Calculated properties

According to r2SCAN+rVV10, P42/nmc Nb4O5(100) on Fddd Sc2Te3(001) has a shortest distance across of 1.93 Å and an interface dipole of -0.92 eV. At the r2SCAN+rVV10 with HSE06 band edges level, monoclinic La2Si2O7(011) on tetragonal CaZnF4(001) shows a valence offset (film less substrate) of 2.36 eV and a conduction offset (film less substrate) of 1.48 eV. At the r2SCAN+rVV10 with HSE06 band edges level, rhombohedral Sr2NI(10-14) on cubic TiNiSn(110) shows a valence offset (film less substrate) of -1.68 eV and a conduction offset (film less substrate) of 0.52 eV. According to DFT-HSE06, F-43m CuI(100) on P-4m2 AlInAs2(001) [zincblende (100)], fit 4 (remark: not checked against measurements) has a valence offset (film less substrate) of 0.57 eV and a conduction offset (film less substrate) of 1.70 eV.